Simulation summary

zinc-blende InAs, point defect N<sub>As</sub>, uncharged; PBEsol (partly with r²SCAN force constants) + T-matrix (remark: not checked against measurements; the host's gap nearly or wholly closes in this functional); phonon frequency at the scattering resonance 2.4 THz
C (Fd-3m), Na on C's site, charge +1, 2 unpaired electrons; PBEsol (partly with r²SCAN force constants) + T-matrix (remark: not checked against measurements; leaves out scattering by the defect's spin or reorientation; rough, as its spin state depends on the k-points; sensitive to a small gap between the defect's levels); phonon frequency at the scattering resonance 5.3 THz